{"compound": "bare GaAs(001)-c(4×4)α", "system": "reaction Sb(CH3)3(g) → Sb(CH3)2* + CH3* (dissociative adsorption; Sb(CH3)2 goes to the Ga atom and CH3 to the As atom) at the two atoms of one dimer (bare Ga and bare As), middle dimer in its block, cell area 1.28 nm²", "method": "r2SCAN+rVV10", "bond distance of the new Sb-Ga bond in the product state [Å]": 2.62, "bond distance of the new C-As bond in the product state [Å]": 1.96}